With r2SCAN, we obtain for a (11-20)-oriented film of FePt2Au (about 8 Å thick, with Li for the outermost Au) a calculated band gap of 0.0 eV.
With BEEF-vdW, we obtain for a (010)-oriented film of PbO2 (about 15 Å thick, with S for the outermost O) a calculated band gap of 0.0 eV.
Calculations on a (11-20)-oriented film of Mg2PbS3 (about 8 Å thick (on the ordered crystal's own axes), with Hg for the outermost Pb) with optB86b-vdW yield a calculated band gap of 1.0 eV.
Calculations on a (10-10)-oriented surface of Pb2Sn2SeTe3 (R-3m) (5.1 Å film) with HSE12 yield a calculated band gap of 0.9 eV.
With HSE06, we obtain for a (11-20)-oriented surface of InAlAs2 (P3m1) (12.4 Å film) a calculated band gap of 1.8 eV.
Calculations on a (1 0 0)-oriented surface of K2CdGeSe4 (I-42m) (4.0 Å film) with HSE06 yield a calculated band gap of 2.9 eV.
With HSE03, we obtain for the (010) surface of La6P5S (C2/m) (12.6 Å film) a calculated band gap of 0.0 eV.
Calculations on a (1 0 1)-oriented surface of EuZnSbF (P4/nmm) (7.7 Å film) with HSE06 yield a calculated band gap of 1.1 eV.
With HSEsol+SOC, we obtain for the (100) surface of HfRhPtIn (I-4m2) (6.3 Å film) a calculated band gap of 0.0 eV.
With HSE12, we obtain for a (001)-oriented film of CaIn2Ir4Sn4 (about 14 Å thick (on the ordered crystal's own axes), with Ga for the outermost Sn) a calculated band gap of 0.0 eV.
With HSE06, we obtain for a (0 1 0)-oriented surface of Hg3Se2Te (Cc) (6.7 Å film) a calculated band gap of 1.4 eV.
Calculations on a (11-20)-oriented surface of AuAg4In (P3m1) (7.4 Å film) with HSE06 yield a calculated band gap of 0.0 eV.
Calculations on Zr4NiGa (P4/mcc) with HSE06 yield a calculated band gap of 0.0 eV.
Calculations on a (1 1 0)-oriented surface of Ti2NbC (C2/m) (10.3 Å film) with PBEsol yield a calculated band gap of 0.0 eV.
Calculations on the (110) surface of Rh2CoAl (Fm-3m) (8.3 Å film) with PBEsol+DMFT yield a calculated band gap of 0.0 eV.
With HSE06, we obtain for Mn4BrClI10 (Imm2) a calculated band gap of 0.0 eV.
With AM05, we obtain for a (1 1 0)-oriented surface of HfCoNiIn (F-43m) (8.7 Å film) a calculated band gap of 0.0 eV.
With r2SCAN+SOC, we obtain for Pd3AuSn6 (R-3m) a calculated band gap of 0.0 eV.
With PBEsol, we obtain for a (110)-oriented film of Pt3Pd2 (about 8 Å thick ({100} on the underlying cubic axes)) a calculated band gap of 0.0 eV.
With HSE06, we obtain for a (1 0 0)-oriented surface of PtPd6Au2 (C2/m) (12.5 Å film) a calculated band gap of 0.0 eV.
Calculations on a (0 1 0)-oriented surface of PdAu4Al (Amm2) (8.0 Å film) with HSE06 yield a calculated band gap of 0.0 eV.
Calculations on a (1 1 0)-oriented surface of Na3BrI2 (I4/mmm) (9.4 Å film) with PBEsol yield a calculated band gap of 3.9 eV.
Calculations on a (1 0 0)-oriented surface of ThCuAsO (P4/nmm) (5.9 Å film) with r2SCAN yield a calculated band gap of 0.0 eV.
Calculations on the (100) surface of La2NiAl4Ge2 (I4/mmm) (6.3 Å film) with PBEsol yield a calculated band gap of 0.0 eV.
Calculations on Nb2Pt (I4/mcm) with MS1 yield a calculated band gap of 0.0 eV. When Nb2Pt (P42/mnm) is measured, the band gap is 0 eV (a metal, no gap).
Calculations on TaRu3Ge2 (P4/mmm) with rev-vdW-DF2 yield a calculated band gap of 0.0 eV.
Calculations on TaNi2AlGe2 (I4mm) with HSE06 yield a calculated band gap of 0.0 eV.
With HISS+SOC, we obtain for a (11-20)-oriented surface of CdGaSbSe (R3m) (10.8 Å film) a calculated band gap of 1.9 eV.
With HSE06, we obtain for BeHg3Te2S2 (Cmm2) a calculated band gap of 0.8 eV.
Calculations on a (1 1 0)-oriented surface of NaBi3O4Br2 (Amm2) (5.9 Å film) with HISS yield a calculated band gap of 3.6 eV.
With HISS+SOC, we obtain for a (1 1 0)-oriented surface of LiZrRhPb (F-43m) (6.9 Å film) a calculated band gap of 0.2 eV.
With HSE06, we obtain for a (10-10)-oriented surface of Y3Sb2Te (P-3m1) (11.2 Å film) a calculated band gap of 0.0 eV.